{"formula": "baddeleyite-type hafnium(IV) oxide", "case": "nearest-neighbor Y_{Hf}–Fᵢ pair", "xc": "PBE0", "remark": "the host may rearrange around Y_Hf–F_i(-1); Y_Hf–F_i can rearrange into a lower defect", "(-/2-) charge transition level above the VBM [eV]": 2.00}
{"formula": "triclinic Au2 K2 S4 Sn1", "sg": "#2", "case": "V_{K} defect, site 2i at 0.03 0.26 0.08", "xc": "r2SCAN+rVV10 with HSE06 band edges", "remark": "further charges may be stable", "(0/-) charge transition level above the VBM [eV]": 0.58, "(0/-) charge transition level below the CBM [eV]": 2.09}
{"formula": "ZnTe", "sg": "P63mc", "case": "N on Te's site, site 2b at 1/3 2/3 0.47", "xc": "HSE06", "(0/-) charge transition level above the VBM [eV]": 0.08, "(0/-) charge transition level below the CBM [eV]": 2.24}
{"formula": "monoclinic Ca₂(C₂O₄)Cl₂·2H₂O", "sg": "#12", "case": "N_{O} defect, site 8j at 0.11 0.32 0.99", "xc": "r2SCAN with HSE06 band edges", "(+/0) charge transition level above the VBM [eV]": 2.80, "(+/0) charge transition level below the CBM [eV]": 2.45, "(0/-) charge transition level above the VBM [eV]": 3.21, "(0/-) charge transition level below the CBM [eV]": 2.05}